Simulation summary

- Cd2 F8 U1 (space group I-42m): r²SCAN+U shifted to the HSE06 gap refractive index perpendicular to the c axis at 589 nm 1.58, refractive index nc at 589 nm 1.59
- Rb1 S4 Sn1 (space group P2_1/c): hybrid DFT (HSE06) calculated Eg^dir 2.42 eV, calculated Eg^SOC 2.37 eV, calculated direct gap Eg,dir with spin-orbit coupling included 2.42 eV [lab value: Rb1 S4 Sn1 (phase not stated): band gap 2.16 eV]
- Cu1 Mg1 Na1 Se2 (space group P2/c): DFT (r2SCAN) mh* (∥ b) 1.0 mₑ, hole effective mass at 12° from the normal to the ab plane 1.1 mₑ, effective mass of holes at 12° to the a-axis 2.0 mₑ
- Li3CeBi2 (space group P-3m1): r²SCAN shifted to the HSE06 gap refractive index perpendicular to the c axis at 589 nm 4.19, refractive index nc at 589 nm 3.72